Within HSEsol, Co<sub>2</sub>Cu<sub>3</sub>NiW<sub>2</sub> (space group Fmmm) (remark: doubtful: it relaxed to a cell whose proportions differ from the given one's by over 8%) is found to have a volume per atom of 11.9 Å³/atom.
Within HSE12s, a 2D sheet of CF<sub>2</sub>Sc<sub>2</sub> (space group P-3m1) (number of layers: 2) is found to have a theoretical electronic band gap of 1.92 eV.
Within SevenNet-l3i5+D3(BJ) (machine-learned potential), the neutral O self-interstitial (O<sub>i</sub>) in CaO<sub>6</sub>PbSn<sub>2</sub> (space group Amm2) (30-site supercell, all Δμ = 0 relative to the elemental phases) is found to have a defect formation enthalpy ΔH<sub>f</sub> of 0.53 eV.
Sb incorporated on the Se sublattice (SbSe) (site 4 of 4) in ordered W<sub>0.75</sub>Mo<sub>0.25</sub>Se<sub>2</sub> (space group P-6m2) (1 in every 24 substituted) was studied in r²SCAN+D3(BJ), where its unit cell dimension a equals 3.310 angstrom, its lattice parameter c equals 26.10 angstrom, its mean distance between the dopant and its 3 nearest neighbours equals 2.738 angstrom and its change in average atomic volume equals 0.545 %.
The (101) face of CaCu<sub>4</sub>Zn<sub>2</sub> (space group I4/mmm) (film thickness 3.9 Å) was studied in r²SCAN, where its E<sub>vac</sub> − E<sub>F</sub> equals 4.33 eV.
Within optB88-vdW, a neutral Te monovacancy (VTe) (site 1 of 4) in Cd<sub>5</sub>Se<sub>3</sub>Te<sub>4</sub>Zn<sub>2</sub> (space group P1) (28-site supercell, all Δμ = 0 relative to the elemental phases) (remark: doubtful: it includes the strain energy of another functional's geometry) is found to have a defect formation enthalpy ΔH<sub>f</sub> of 1.55 eV.
Within DD-RSH-CAM, Ca incorporated on the Cu sublattice (CaCu) in hexagonal beta-CCuNS (1 in every 8 substituted) (remark: doubtful) is found to have a total spin moment per cell of 0.500 μ_B and a max. atomic spin moment m<sub>s</sub> of 0.022 μ_B.
Within r²SCAN, Ni incorporated on the Zn sublattice (NiZn) in CaGeZn (space group P6<sub>3</sub>/mmc) (1 in every 8 substituted) is found to have a ΔE<sub>sub</sub> of 0.47 eV.
Within HISS, C38-type AlGeMn is found to have a DOS near E<sub>F</sub> (about ±0.4 eV) of 0.259 states/eV per atom, a spin polarization ratio near the Fermi energy of -9.77 % and a max. atomic spin moment m<sub>s</sub> of 4.050 μ_B. In the lab, AlGeMn (P4/nmm) shows an ordered moment of 1.7 μB (Cu2Sb type, for Mn, M(I) site).
Within AM05, H incorporated on the O sublattice (HO) (4-fold site) in ferroelectric orthorhombic HfO<sub>2</sub> (6.25% H substitution) is found to have a theoretical largest E<sub>g</sub> near the Fermi energy of 3.213 eV and a theoretical ε(lowest unoccupied) − ε(highest occupied) of 0.082 eV. As measured, undoped HfO2 (monoclinic, P21/c) has a band gap of 5.7 eV.
Within r²SCAN, the (010) surface of Ba2BiNbO6 (space group C2/m) (9.0 Å film) is found to have an electron affinity (EA) of 3.39 eV.
CuHf<sub>4</sub>Ir<sub>3</sub> (space group Pmm2) was studied in PBEsol, where its DOS near E<sub>F</sub> (about ±0.4 eV) equals 0.615 states/eV per atom.